First-principles data

Compound; Case; Method; Remark; Result
amorphous InGaZnO4 with 6.9 OH per nm²; Zn atom (bonded to 2 Cl, and to 2 O of the surface) of intact adsorbed ZnCl2, coverage 0.86 per nm²; r2SCAN ΔSCF on r2SCAN+rVV10 geometries; "not checked against measurements; one small patch, and a learned potential made the glass; the surface is metastable, as it has a lower form; a bond of the surface opens"; "core-level Zn 2p3/2 binding-energy shift (relative to Zn bonded to 2 Cl in gaseous ZnCl2) -3.68 eV; initial-state part of the Zn 2p3/2 shift (relative to Zn bonded to 2 Cl in gaseous ZnCl2) -2.32 eV; final-state (screening) part of the Zn 2p3/2 shift (relative to Zn bonded to 2 Cl in gaseous ZnCl2) -1.36 eV"
hydroxylated w-ZnO(0001) with a bridging OH coverage of 5.6 nm⁻²; "surface Zn atom (bonded to 4 O; 1.3 Å below the adsorbate-free surface's top heavy atom; one of 2 alike) beside intact adsorbed EtOH, coverage = 0.92/nm2"; PBEsol ΔSCF on r2SCAN+rVV10 geometries; "the slab has an unscreened polarization field; the slab's own field lowers the top's lines by roughly 0.2 eV against the substrate's; at best metastable, as a reacted form is lower; a bond of the surface opens"; core-level Zn 2p3/2 binding-energy shift (relative to the substrate's own line) 0.42 eV